DFT results

1. gaseous Rh(iPr-amd)(C2H4), name: (N,N'-diisopropylacetamidinato)(ethylene)rhodium: B2GP-PLYP-D3(BJ)//ωB97X-D3(BJ) (remark: not checked against measurements; an electronic state is unsure) vertical ionization potential 6.78 eV
2. gaseous Fe(C6H6)(C4H6), name: (benzene)(butadiene)iron: ωB97M-V//ωB97X-D3(BJ) (remark: not checked against measurements; the double hybrid and the other functionals disagree) vertical ionization potential 6.21 eV, adiabatic ionization potential 5.67 eV